Simulation summary

a collision-limit estimate on PBE0-D3(BJ) run on gas-phase reaction AlCl2(SMe) → AlCl2 + SMe (remark: not checked against measurements) finished: log10 of an upper bound on the high-pressure rate constant in s⁻¹ (200 °C) = -20.8, log10 of an upper bound on the high-pressure rate constant in s⁻¹ (300 °C) = -13.9, log10 of an upper bound on the high-pressure rate constant in s⁻¹ (400 °C) = -9.1
r²SCAN run on silicon at a Σ3 (112)[1-10] symmetrical tilt grain boundary in face-centered cubic copper, replacing Cu, 1.6 solute atoms per nm² finished: shortest Si-Cu distance = 2.40 Å, Bader charge of the Si solute = 0.16 e, expansion normal to the boundary, relative to the clean one = 0.06 Å
r2SCAN+rVV10 run on FSG dielectric (SiOF) with [F] = 7 at.% (Si36F8O68), reaction Si-F + H2 → Si-H + HF of one molecule with one Si-F bond, for a single 1.59 Å bond chosen for its low-energy transition state, bond lengths at the attacked atom Si–F 1.59 Å and Si–O 1.60, 1.60 and 1.62 Å, departing F bound to 1 Si (remark: not checked against measurements; the glass is a bond-switching model) finished: energy of the molecule beside the bond before it reacts (relative to the free gas and the empty glass) = -0.12 eV
HSE06 ΔSCF on r2SCAN+rVV10 geometries run on clean (10-10)-oriented AlN surface, C atom (in C5H7O2; bonded to 3 H and C; C-C 1.53 Å) of reacted acetylacetone (enol) (split into C5H7O2 (on Al and N) and H (on N)), adsorbed at a surface density of 1.08 × 10¹⁴ per cm² (remark: not checked against measurements; other products may be lower) finished: core-level C 1s binding-energy shift (relative to C bonded to 3 H and C in gaseous Hacac, 1.50 Å from its heavy neighbour) = -2.27 eV
RPBE run on Ti substituting for Si at the (112)[1-10] symmetric tilt grain boundary in C11b MoSi2, 1.22 solute atoms per nm² (remark: not checked against measurements) finished: segregation energy from the same sort of site in bulk MoSi2 (negative if bound) (most stable site) = -1.30 eV
PBEsol run on Al8Mo3 [C2/m], aluminum atoms randomly occupying molybdenum lattice sites, concentration 22% on the molybdenum sublattice, 6.1 per 100 sites overall finished: density = 4.57 g/cm³, volume change from the perfect crystal with as many sites (uncertain by 0.5 points or more) = 2.0 %
r2SCAN+rVV10 run on clean tantalum (110) surface, HfCl4 adsorbed, surface cell area 1.23 nm² finished: change in the cell's dipole moment on adsorption (positive if its positive end points outward) = 0.36 e Å, change in work function on adsorption = -0.55 eV, zero-point correction to the adsorption energy = 0.01 eV, harmonic entropy of adsorption (250 °C, 1 bar) = -182 J/(mol K)
PBEsol run on cubic Laves phase ScNi2, r2SCAN-relaxed structure finished: ballistic conductance per area (across the (001) plane) = 0.497 ×10¹⁵ S/m², ballistic conductance per area (across the (110) plane) = 0.521 ×10¹⁵ S/m², ballistic conductance per area (across the (111) plane) = 0.537 ×10¹⁵ S/m²
B2GP-PLYP-D3(BJ)//ωB97X-D3(BJ) run on the gas-phase dissociation BHCl2 → BHCl + Cl (remark: not checked against measurements) finished: bond dissociation energy at 0 K = 5.14 eV
r²SCAN run on (31-42) twin in hexagonal close-packed hafnium (remark: not checked against measurements; may depend on the cell's size; the boundary is a wide layer) finished: work of separation = 3.24 J/m²
r2SCAN + transition-state theory run on H_i in a-Ga-Zn-O (Ga:Zn = 1:2) (remark: a learned potential made the glass; the activation energy is too high, to judge by measurements) finished: standard deviation over samples of the activation energy of the defect's diffusivity (charge +1, 100 to 400 °C) = 0.10 eV
scalar-relativistic ωB97M-V run on single gas-phase pair of neutral B and Lu atoms, lowest state found, referenced to the free atoms (remark: not checked against measurements) finished: interaction energy (1 Å apart) = 38.99 eV, interaction energy (1.1 Å apart) = 23.68 eV, interaction energy (1.2 Å apart) = 14.66 eV, interaction energy (1.3 Å apart) = 9.250 eV, interaction energy (1.4 Å apart) = 5.853 eV, interaction energy (1.5 Å apart) = 3.620 eV
RPBE//r2SCAN+rVV10 run on initially clean Ni(111) after adsorption of 6.4 S atoms per nm², removal of one surface atom as Ni(g), 0.62 nm² supercell (remark: not checked against measurements; an upper bound; its electronic state is in doubt) finished: removal energy (at the easiest site found, with any ligands taken from the surface) = 4.77 eV
ωB97M-V//r2SCAN+rVV10 with a CCSD(T) cluster correction run on OH-terminated α-cristobalite SiO2(101) (4.9 single silanols/nm²), etch step (*O)2SiF2 + HF(g) + H2O(g) → (*O)SiF3 + *OH + H2O(g) (HF breaking the Si-O back bond, with H2O as the proton's relay; once the site has reacted with 1 HF), 1.63 nm² supercell (remark: r2SCAN+rVV10 missed its lab check on barriers; the saddle may be that of another motion) finished: activation barrier (from the adsorbed state) = 0.75 eV, transition-state energy (relative to the separated reactants) = -0.35 eV, reverse barrier (from the adsorbed products) = 0.55 eV, overall barrier (largest rise from any state to a later one, desorption included) = 0.96 eV
PBEsol run on aluminium [Fm-3m], open step edge parallel to [11-2] between (111) terraces, no reconstruction, monolayer-high (remark: not checked against measurements; not resolved from the numerical error) finished: step-step repulsion coefficient A (in an energy per length of A/w² for terraces of width w) = 36 meV Å
r2SCAN+rVV10 run on isolated Ni atom on suspended single-layer h-BN containing a hexavacancy (one hexagonal ring removed), adatom binding site, substrate supercell of 66 atoms finished: highest filled level relative to the vacuum (on the atom's side) = -4.31 eV, lowest empty level relative to the vacuum (on the atom's side) = -3.03 eV